DFT results

| formula | symmetry | system | theory | remark | typical nearest-neighbor distance d(O–O) [Å] | typical interatomic distance from oxygen to the closest titanium atom [Å] | typical interatomic distance from oxygen to the closest silicon atom [Å] | typical nearest-neighbor distance d(Ti–Ti) [Å] | typical interatomic distance from titanium to the closest silicon atom [Å] | typical nearest-neighbor distance d(Si–Si) [Å] |
|---|---|---|---|---|---|---|---|---|---|---|
| TiSi2 | Cmcm | randomly placed interstitial O atoms, 12.1 per 100 lattice sites | PBEsol | a cell changed shape, which a film might not allow | 3.30 | 2.05 | 1.69 | 3.30 | 2.51 | 2.51 |